Computed values

Calculations on the reaction Sc* + 3 Hhfac(g) → Sc vacancy holding 3 H + Sc(hfac)3(g) at a top Sc atom (originally bonded to 5 O) on bare bixbyite Sc2O3(111) surface (1.67 nm² cell) with r2SCAN+rVV10 (remark: this method missed its lab check on which materials etch; the last uptake includes an O atom's return to its site) yield an energy change of the overall reaction per etched atom of -1.89 eV.
With LAK on r2SCAN geometries, we obtain for an In atom (bonded to 6 O at 2.09 to 2.37 Å) (the lower in coupling of 2 such) in amorphous In-Ga-Zn oxide (In:Ga:Zn = 3:1:1) (defect-free, quenched sample 6) (remark: such values missed their lab check, which had only other elements; a learned potential made the glass) a C_Q (e²qQ/h) of ¹¹⁵In of 191 MHz.
Calculations on interstitial lithium paired with substitutional boron on the silicon site (Li_i–B_Si) in alpha-quartz silica [P3_221] (charge -1, spin 1/2, about C1 symmetry, nucleus: O with 2 Si at 1.60 to 1.66 Å, 1.66 Å from the atom with the most spin) with DD-PBE0 on HSE06 geometries (remark: this charge is never the stable one) yield a ¹⁷O A_iso of -15.1 MHz, a ¹⁷O dipolar hyperfine coupling T (A∥ = a_iso + 2T) of -2.00 MHz, a nuclear quadrupole coupling constant of ¹⁷O of -5.59 MHz and a Voronoi spin population of the atom of 0.014 electrons.
With r2SCAN+rVV10//rev-vdW-DF2, we obtain for Cl transfer to the surface (Ti(CH3)Cl3* → Ti(CH3)Cl2* + Cl*) on the Si-terminated C54-TiSi2(111) slab with a preadsorbed Si adlayer of 8.8 atoms nm⁻² (1.36 nm² cell) (remark: the same calculation in rev-vdW-DF2 missed its lab check on clean surfaces' barriers) an activation barrier relative to the adsorbed reactant of 0.38 eV, a transition-state energy relative to the gas-phase reactant of -0.11 eV and a coverage-induced shift of the transition-state energy from its clean-surface value, both relative to the gas phase of 0.17 eV.
With HSE, we obtain for substitutional boron on the gallium site (BGa) in wurtzite gallium nitride (with the pure elements as reservoirs) (remark: not checked against measurements) a formation energy at the VBM for charge state +1 of 0.42 eV.
With r²SCAN, we obtain for phosphorus at a substitutional site paired with carbon at a substitutional site (PGe–CGe) in α-germanium (at the measured lattice, charge -1, C3v symmetry, local vibrational mode: the highest of 2, 2-fold degenerate) a fraction of the mode's kinetic energy localized on the defect's C atom of 0.93, a mode KE fraction on one Ge at 1.95 Å from defect C (max. of 3 values) of 0.02, a kinetic energy fraction of the mode localized on the 2nd largest contributor of the 3 Ge neighbors at 1.95 Å from the defect C of 0.02 and a fraction of the mode's kinetic energy on a Ge atom 1.95 Å from the defect's C atom (3rd largest fraction among 3 such atoms) of 0.02.
With ωB97M-V/SMD//B3LYP-D4, we obtain for transition state 2 in the aqueous-phase scission of the Si-Si bond of Si(SiH3)F2-SiH3, a cluster model of Si, by the OH⁻ anion (1 further explicit water, etchant at 1 mol/L, associative path; at this point: Si-Si breaks and H transfer) a Si-Si WBO (bond to leaving group) of 0.14, an intrinsic atomic orbital partial charge on the central silicon atom of 1.59 e and an IAO charge on the leaving Si of -0.28 e.
With GGA-PBEsol, we obtain for a rocksalt-structured MgO/ZnO superlattice with (111) interfaces (2 and 1 cation planes in turn, stress-free, space group P-3m1, pseudocubic axes a ≤ b ≤ c, single domain at 0 K and fixed strain) (remark: not checked against measurements; r2SCAN+rVV10 misses the rise in permittivity seen in real (Be,Mg)O films) a ⟨εs⟩ of 14.2, an out-of-plane static dielectric constant of 12.8, a total (electronic + ionic) dielectric constant along a of 14.2, a static dielectric constant along b of 14.2 and a c-axis static dielectric constant of 14.2.
Calculations on the reaction ZrI4* → Zr vacancy + ZrI4(g) at a top Zr atom (originally bonded to 6 F) on amorphous ZrF4 (1.39 nm² cell) with RPBE//r2SCAN+rVV10 (remark: not checked against measurements; one site of one small amorphous model) yield an energy required for desorption of the etch product of 0.09 eV.
With harmonic transition-state theory on RPBE//rev-vdW-DF2, we obtain for Al(C2H5)2Br* → Al(C2H5)Br* + C2H5* on D0₂₃ ZrAl3(110) (Al-terminated) (remark: no saddle, as the path falls straight to the products) a lg(k_fwd/s⁻¹) at 200 °C of 12.5, a lg(k_fwd/s⁻¹) at 300 °C of 12.5, a lg(k_fwd/s⁻¹) at 400 °C of 12.4, a 300 °C reverse rate constant per site at unit coverages, log10(k/s⁻¹) of 8.8 and a log10 of the reactive sticking probability at 300 °C of -1.1.
With RPBE on rescaled r2SCAN geometries, we obtain for a free-standing 3.11 nm thick (111) film of Ir [Fm-3m] (14 atomic layers, with 7.8 N atoms/nm² adsorbed in an ordered layer on the top face, 300 K, current along [1-21]) (remark: not checked against measurements) a ballistic conductance per unit width G/W of 59.9 G₀/nm, a G_ballistic/A of 1.48 ×10¹⁵ S/m², a (G_bal/A)/(G_bal/A)_bulk of 0.747, a CRTA conductivity divided by the bulk value at identical τ of 0.574 and a ballistic conductance normalized to the clean-film value in the same crystallographic direction of 0.890.
Calculations on O diffusion along the Σ11 (332)[1-10] symmetric tilt grain boundary in bcc Mo with GGA-PBEsol (remark: the same calculation in r2SCAN missed its lab check) yield a segregation energy from the Mo lattice interior, most stable bulk site as reference (negative = stable segregation) of -2.57 eV.
With rev-vdW-DF2, we obtain for a bilayer of GaSe-type GaInS2 (S-In-Ga-S from the bottom) on GaSe-type GaInS2 (S-Ga-In-S from the bottom) in AbbA BccB stacking (sites lettered from the bottom, anions in capitals) (remark: not checked against measurements) a van der Waals gap (distance between facing atomic planes) of 3.001 Å, a ΔV (top vacuum − bottom vacuum) of -3.8 mV, an interlayer shear mode of rigid layers of 14.8 cm^-1, a rigid-layer compressional mode frequency of 28.0 cm^-1 and an avg. ESP at upper-layer atoms minus avg. ESP at lower-layer atoms of -3.8 mV.
With GGA-PBEsol, we obtain for the band of the Ru-O stretch of O bonded to three Ru and Ti (the higher in wavenumber of 2 such; one mode per cell) at the reacting site after the step Ti(NMe2)4 → Ti(NMe2)3* + NMe2* on Ru(0001) surface with a (2×2) overlayer of O in hcp hollows at 0.25 ML coverage (1.0 nm² cell) (remark: not checked against measurements; the product may have lower forms) an out-of-plane IR intensity per cell of 0.1 km/mol.
With optB88-vdW on rev-vdW-DF2 geometries, we obtain for an ordered monolayer of the carboxylic acid C13H23F3O2 (R-COOH → RCOO* + ½ H2, R = 12,12,12-trifluorododecyl) on clean NiAl(110) surface (3.46 molecules per nm², 2 per cell) (remark: this kind of calculation missed its lab check; such changes were mostly too negative; noisy by about 0.05 eV) a work function shift ΔΦ on coating of -0.93 eV.
Calculations on interstitial O near the interface of amorphous Al2O3 on β-Ga2O3(-201) (4.2 Å into the β-Ga2O3 from interface 1, bonded to 2 O at charge +2, bonded to 3 Ga at charge -2) with HSE (remark: one site in one model; its depth differs with its charge; this method missed its lab check; includes rebonding) yield a vertical level above valence band of β-Ga2O3 (charge +1 to 0) of 3.34 eV, a structural relaxation energy after vertical charging, q = +1 to q = 0 of 1.90 eV and a configuration-coordinate difference ΔQ between the +1 and 0 charge states of 12.0 amu^½ Å.
With LAK with a full core hole on r2SCAN geometries, we obtain for an O atom (neighbours Ga at 1.76 Å (which has 4 O), Ga at 1.79 Å (4 O)) in low-density amorphous InGaZnO4 (5.53 g/cm³) (defect-free, quenched sample 5, 1 eV broadening, energy scale calibrated to ZnO's measured peak) (remark: such values missed their lab check; a learned potential made the glass) an O K-edge absorption threshold (taken at a cross-section of 0.25 Mb) of 531.25 eV, an O K-edge XAS centroid (528–548 eV) of 538.26 eV, an E_peak (O K-edge XAS, peak 1 of 2) of 534.4 eV and an energy of the 2nd of 2 maxima in the oxygen K-edge X-ray absorption spectrum of 543.8 eV.
With r2SCAN-D4//ωB97X-D3(BJ), we obtain for gaseous SeMePh (name: methyl(phenyl)selenium) (remark: not checked against measurements; the ion is at best metastable) an EA (adiabatic, anion made up of loosely associated fragments) of -0.01 eV and an anion VDE (anion is a weakly bound complex of fragments) of 2.32 eV.
Calculations on a Zn atom (bonded to 4 O; 2.62 Å from the defect) at interstitial H (charge -1; as a hydroxyl; nearest metals Ga at 2.5 Å, Zn at 2.6 Å, Ga at 2.7 Å, Zn at 2.8 Å and Ga at 3.0 Å) in amorphous oxide of Ga and Zn in the atomic ratio 5:1 with HSE06 on r2SCAN geometries (remark: such values missed their lab check; a learned potential made the glass; metals trap two of the electrons) yield a ⁶⁷Zn C_Q of -15.9 MHz.
With r2SCAN ΔSCF on r2SCAN+rVV10 geometries, we obtain for an N atom (bonded to 2 H and N) of intact adsorbed N2H4 on clean In0.5Ga0.5As(110) (coverage 0.69 per nm²) (remark: its lab check passed, but had no case like this; the alloy is an ordered stand-in) a N 1s BE (vs. E_vac of the adsorbate-free surface, one-point calibration to experiment) of 404.71 eV.
Calculations on the oxygen-vacancy complex with 2 hydrogen atoms near the interface of Al2O3-capped 4H-SiC(0001) (0.8 Å into the amorphous Al2O3 from interface 1, the Si face, (0001), of 4H-SiC against Al2O3) with r²SCAN (remark: one site in one model; the same calculation in HSE06 missed its lab check) yield a +2/0 CTL referenced to the 4H-SiC VBM of 1.37 eV.
With r²SCAN, we obtain for a Ga atom (with a share of the trapped electrons; neighbours O at 1.85, 1.86 and 1.93 Å; nearest metal Ga at 2.47 Å; 4.62 Å from the defect) at interstitial H (charge -1; as a hydroxyl; nearest metals Ga at 2.5 Å, Ga at 2.7 Å, Ga at 3.1 Å, Ga at 3.3 Å and Ga at 3.3 Å) in amorphous oxide of Ga and Zn in the atomic ratio 2:1 (remark: such values missed their lab check; a learned potential made the glass; metals trap two of the electrons; includes a lasting rearrangement of the glass) a ⁷¹Ga quadrupolar coupling constant C_Q of 16.7 MHz and an asymmetry ηQ of the quadrupole coupling tensor of 0.44.
Calculations on a missing titanium atom (VTi) in rutile (titanium dioxide) (net spin 0 μB at charge -2 and 1 μB at charge -3, in a metastable form at charge -3) with r²SCAN (remark: one charge is never the lowest (negative U); one charge would lose its carrier to a band; depends on the cell's size; such values missed their lab check) yield an E(q = -2, Req of q = -3) − E(q = -2, Req of q = -2) of 0.29 eV, a Huang-Rhys parameter for charge state -2, from the relaxed geometry of charge state -3 of 3.9, an effective vibrational quantum ħΩ at charge -2 along the generalized coordinate Q between charge states -2 and -3 of 26 meV, an E(q = -3, Req of q = -2) − E(q = -3, Req of q = -3) of 0.29 eV, a Huang-Rhys parameter for charge state -3, from the relaxed geometry of charge state -2 of 3.9 and an effective vibrational quantum ħΩ at charge -3 along the generalized coordinate Q between charge states -2 and -3 of 26 meV.
Calculations on interstitial ruthenium (Ru_i) in MgZnO2 [Pmc2_1] (an ordered alloy, with the pure elements as reservoirs) with HSE (remark: a lower state may be missing; a hybrid suits this metal reservoir poorly; not checked against measurements) yield a formation energy ΔEf with the Fermi level at the center of the bandgap of 3.70 eV, a thermodynamically stable charge state at EF = E_VBM + Eg/2 of 2 e, a formation energy at the VBM for charge state +4 of -1.62 eV, a formation energy at the VBM for charge state +3 of -1.27 eV, a formation energy at the VBM for charge state +2 of -0.16 eV and a formation energy at the VBM for charge state 0 of 6.13 eV.